Simulation summary

Lu2MgSiO6 [I4/m, No. 87]
functional: DFT-PBEsol
conduction-band effective mass: 0.73 m_0